Computed values

Formula & Space group & System & Method & Remark & A$_{iso}$(¹⁰³Rh) [MHz] & Anisotropic ¹⁰³Rh hyperfine constant b (A∥ = a + 2b) [MHz] \\
\hline
MgO & - & rhodium on the magnesium site (RhMg), charge -1, spin 1, about Oh symmetry, nucleus: Rh with 6 O at 2.28 Å, part of the defect and with the most spin & DFT-HSE06 & transition-metal guests' couplings missed their lab check; the orbital term is left out, and may be large & 70.2 & 0.00 \\
4H-SiC & P6$_3$mc, hexagonal & rhodium interstitial defect (Rh$_{\mathrm{i}}$), 4H polytype, charge +1, spin 1, about C3v symmetry, nucleus: Rh with 6 Si at 2.17 to 2.58 Å and 6 C at 2.18 to 2.33 Å, part of the defect and with the most spin & DD-PBE0 on HSE06 geometries & transition-metal guests' couplings missed their lab check; the ground state is unsure; the orbital term is left out, and may be large & 40.8 & 0.43 \\